Calculated properties

## 4H-SiC [P63mc], Mo on Si's site, 4H polytype, quasi-cubic (k) Si site, charge +2, no free-carrier scattering, 1e20 defects/cm³, averaged over directions
PBEsol (partly with r²SCAN force constants) + T-matrix and Boltzmann transport results
remark: the same calculation in r2SCAN missed its lab check on dopants that give free carriers; the defect's scattering is probably a little low; from a small supercell, whose images affect the defect strongly
relative decrease in lattice thermal conductivity κL at 300 K: 64 %
thermal resistivity increment ΔW (300 K): 4.1 m K/kW

## GaAs (gallium(III) arsenide), scandium-for-gallium substitution (ScGa), neutral, 1e20 defects/cm³
HSE06 (partly with r²SCAN force constants) + T-matrix and Boltzmann transport results
remark: the same calculation in r2SCAN missed its lab check; from a small supercell, whose images affect the defect strongly
relative decrease in lattice thermal conductivity κL at 300 K: 40 %
thermal resistivity increment ΔW (300 K): 15 m K/kW

## Ge (germanium), magnesium interstitial defect (Mg_i), charge +2, no free-carrier scattering, 1e20 defects/cm³
PBEsol (partly with r²SCAN force constants) + T-matrix and Boltzmann transport results
remark: the same calculation in r2SCAN missed its lab check on dopants that give free carriers; the host's gap nearly or wholly closes in this functional
relative decrease in lattice thermal conductivity κL at 300 K: 18 %
thermal resistivity increment ΔW (300 K): 4.3 m K/kW

## corundum (aluminium oxide), molybdenum-for-aluminum substitution (MoAl), charge +3, no free-carrier scattering, 1e20 defects/cm³, averaged over directions
PBEsol (partly with r²SCAN force constants) + T-matrix and Boltzmann transport results
remark: the same calculation in r2SCAN missed its lab check on dopants that give free carriers; the defect's scattering is probably a little low; may not be converged in the phonon mesh
relative decrease in lattice thermal conductivity κL at 300 K: 33 %
thermal resistivity increment ΔW (300 K): 14 m K/kW

## β-Si3N4 [P63/m], interstitial Mg, charge +2, no free-carrier scattering, 1e20 defects/cm³, averaged over directions
r²SCAN + T-matrix and Boltzmann transport results
remark: this method missed its lab check on dopants that give free carriers; the defect's scattering is probably a little low; this method makes the pure crystal's conductivity far too high; a defect's relative effect may be much too large; rough, as an atom is too loosely held to be harmonic
relative decrease in lattice thermal conductivity κL at 300 K: 29 %

## GaN (gallium(III) nitride), niobium-for-gallium substitution (NbGa), charge +2, no free-carrier scattering, 1e20 defects/cm³, averaged over directions
HSE06 (partly with r²SCAN force constants) + T-matrix and Boltzmann transport results
remark: the same calculation in r2SCAN missed its lab check on dopants that give free carriers; the defect's scattering is probably a little low; from a small supercell, whose images affect the defect strongly
relative decrease in lattice thermal conductivity κL at 300 K: 35 %
thermal resistivity increment ΔW (300 K): 2.3 m K/kW

## MgO [Fm-3m], Li on Mg's site, charge -1, no free-carrier scattering, 1e20 defects/cm³
PBEsol (partly with r²SCAN force constants) + T-matrix and Boltzmann transport results
remark: the same calculation in r2SCAN missed its lab check on dopants that give free carriers; the defect's scattering is probably a little low
relative decrease in lattice thermal conductivity κL at 300 K: 9.4 %
thermal resistivity increment ΔW (300 K): 1.9 m K/kW

## Si (elemental silicon), substitutional tin atom (SnSi), neutral, 1e20 defects/cm³
r²SCAN + T-matrix and Boltzmann transport results
remark: this method missed its lab check
relative decrease in lattice thermal conductivity κL at 300 K: 54 %
thermal resistivity increment ΔW (300 K): 7.2 m K/kW

## zinc-blende boron nitride, lithium interstitial defect (Li_i), charge +1, no free-carrier scattering, 1e20 defects/cm³
HSE06 (partly with r²SCAN force constants) + T-matrix and Boltzmann transport results
remark: the same calculation in r2SCAN missed its lab check on dopants that give free carriers; the defect's scattering is probably a little low
relative decrease in lattice thermal conductivity κL at 300 K: 24 %
thermal resistivity increment ΔW (300 K): 0.35 m K/kW

## zinc-blende BP [F-43m], In on B's site, neutral, 1e20 defects/cm³
HSE06 (partly with r²SCAN force constants) + T-matrix and Boltzmann transport results
remark: the same calculation in r2SCAN missed its lab check; from a small supercell, whose images affect the defect strongly
relative decrease in lattice thermal conductivity κL at 300 K: 73 %
thermal resistivity increment ΔW (300 K): 5.0 m K/kW

## cubic diamond (carbon), substitutional lanthanum atom (LaC), charge +1, no free-carrier scattering, 1e20 defects/cm³
r²SCAN + T-matrix and Boltzmann transport results
remark: this method missed its lab check on dopants that give free carriers
relative decrease in lattice thermal conductivity κL at 300 K: 84 %
thermal resistivity increment ΔW (300 K): 2.3 m K/kW

## AlSb (aluminium antimonide), boron-for-antimony substitution (BSb), charge -2, no free-carrier scattering, 1e20 defects/cm³
HSE06 (partly with r²SCAN force constants) + T-matrix and Boltzmann transport results
remark: the same calculation in r2SCAN missed its lab check on dopants that give free carriers; the defect's scattering is probably a little low
relative decrease in lattice thermal conductivity κL at 300 K: 59 %
thermal resistivity increment ΔW (300 K): 21 m K/kW

## AlAs (aluminium arsenide), antimony-for-arsenic substitution (SbAs), neutral, 1e20 defects/cm³
r²SCAN + T-matrix and Boltzmann transport results
remark: this method missed its lab check
relative decrease in lattice thermal conductivity κL at 300 K: 49 %
thermal resistivity increment ΔW (300 K): 9.7 m K/kW

## rhombohedral ZnInGaO4 (IGZO) [R3m], gold-for-gallium substitution (AuGa), ordered model, neutral, 1e20 defects/cm³, averaged over directions
r²SCAN + T-matrix and Boltzmann transport results
remark: this method missed its lab check; the real, disordered material conducts heat much less well; probably a little high, from the phonon mesh
relative decrease in lattice thermal conductivity κL at 300 K: 30 %
thermal resistivity increment ΔW (300 K): 18 m K/kW

## AlN (aluminium nitride), magnesium-for-aluminum substitution (MgAl), charge -1, no free-carrier scattering, 1e20 defects/cm³, averaged over directions
PBEsol (partly with r²SCAN force constants) + T-matrix and Boltzmann transport results
remark: the same calculation in r2SCAN missed its lab check on dopants that give free carriers; the defect's scattering is probably a little low
relative decrease in lattice thermal conductivity κL at 300 K: 20 %
thermal resistivity increment ΔW (300 K): 0.78 m K/kW

## alpha-gallia, zirconium-for-gallium substitution (ZrGa), charge +1, no free-carrier scattering, 1e20 defects/cm³, averaged over directions
HSE06 (partly with r²SCAN force constants) + T-matrix and Boltzmann transport results
remark: the same calculation in r2SCAN missed its lab check on dopants that give free carriers; the defect's scattering is probably a little low
relative decrease in lattice thermal conductivity κL at 300 K: 6.3 %
thermal resistivity increment ΔW (300 K): 4.6 m K/kW

## InP (indium(III) phosphide), P vacancy, charge +3, no free-carrier scattering, 1e20 defects/cm³
HSE06 (partly with r²SCAN force constants) + T-matrix and Boltzmann transport results
remark: the same calculation in r2SCAN missed its lab check on dopants that give free carriers; the defect's scattering is probably a little low; a lower structure may have been missed; this charge state may not be the stable one
relative decrease in lattice thermal conductivity κL at 300 K: 76 %
thermal resistivity increment ΔW (300 K): 44 m K/kW

## zinc-blende aluminium phosphide [F-43m], antimony-for-aluminum substitution (SbAl), charge +2, no free-carrier scattering, 1e20 defects/cm³
r²SCAN + T-matrix and Boltzmann transport results
remark: this method missed its lab check on dopants that give free carriers; the defect's scattering is probably a little low
relative decrease in lattice thermal conductivity κL at 300 K: 60 %
thermal resistivity increment ΔW (300 K): 14 m K/kW

## ZnO (zinc(II) oxide), titanium-for-zinc substitution (TiZn), charge +2, no free-carrier scattering, 1e20 defects/cm³, averaged over directions
HSE06 (partly with r²SCAN force constants) + T-matrix and Boltzmann transport results
remark: the same calculation in r2SCAN missed its lab check on dopants that give free carriers; the defect's scattering is probably a little low
relative decrease in lattice thermal conductivity κL at 300 K: 24 %
thermal resistivity increment ΔW (300 K): 5.7 m K/kW

## InN (indium(III) nitride), arsenic-for-indium substitution (AsIn), charge +2, no free-carrier scattering, 1e20 defects/cm³, averaged over directions
r²SCAN + T-matrix and Boltzmann transport results
remark: this method missed its lab check on dopants that give free carriers; the defect's scattering is probably a little low
relative decrease in lattice thermal conductivity κL at 300 K: 46 %
thermal resistivity increment ΔW (300 K): 7.4 m K/kW

## monoclinic hafnium dioxide, hydrogen interstitial defect (H_i), charge +1, no free-carrier scattering, 1e20 defects/cm³, averaged over directions
HSE06 (partly with r²SCAN force constants) + T-matrix and Boltzmann transport results
remark: the same calculation in r2SCAN missed its lab check on dopants that give free carriers; the defect's scattering is probably a little low; the host's anharmonic force constants fit less well than usual
relative decrease in lattice thermal conductivity κL at 300 K: 4.4 %
thermal resistivity increment ΔW (300 K): 3.6 m K/kW

## cubic BAs [F-43m], interstitial Si, charge +2, no free-carrier scattering, 1e20 defects/cm³
r²SCAN + T-matrix and Boltzmann transport results
remark: this method missed its lab check on dopants that give free carriers
relative decrease in lattice thermal conductivity κL at 300 K: 91 %
thermal resistivity increment ΔW (300 K): 6.8 m K/kW

## GaP (gallium(III) phosphide), silicon-for-phosphorus substitution (SiP), charge -1, no free-carrier scattering, 1e20 defects/cm³
HSE06 (partly with r²SCAN force constants) + T-matrix and Boltzmann transport results
remark: the same calculation in r2SCAN missed its lab check on dopants that give free carriers; the defect's scattering is probably a little low
relative decrease in lattice thermal conductivity κL at 300 K: 15 %
thermal resistivity increment ΔW (300 K): 1.5 m K/kW